Computed values

[DFT-r2SCAN] NiAs2 on a β-Ga2O3(-201) substrate: interface energy = 1.94 J/m²
[r²SCAN+rVV10] C2/m TaTe2(20-1) on R-3m RbErS2(10-14): shortest distance across = 3.45 Å, interface dipole = 0.60 eV
[r²SCAN with hybrid band edges] TaO1.82N0.45/4H-SiC (remark: a learned potential made the glass; this method failed a lab check: barrier for electrons): electron barrier = -0.05 eV
[r²SCAN+rVV10] tetragonal Pt2Si(101)/rhombohedral Sb2Te3(0001): shortest distance across = 2.62 Å, interface dipole = 0.62 eV